crystal & space group & theory & remark & result \\
\hline
MnIrCoGe & F$\bar{4}$3m, cubic & HSE06 & without LO-TO splitting & ω$_{max}$(Γ) 261 cm-1 \\
WZrSTe$_{3}$ & P3m1, trigonal & r2SCAN+rVV10 & - & second-order elastic constant C$_{44}$ 16.08 GPa; Poisson's ratio (Voigt–Reuss–Hill average) 0.234 \\
Y$_{2}$Co$_{5}$P$_{2}$ & P4/mmm, tetragonal & PBEsol & - & magnetization M 0.06 μ_B/atom \\
Lu$_{2}$FeO$_{4}$ & I4/mmm, tetragonal & r2SCAN & - & electronic density of states near the Fermi level (within about 0.2 eV) 0.245 states/eV per atom; spin polarization near E$_{F}$ -51.84 %; highest spin moment of any atom 3.047 μ_B \\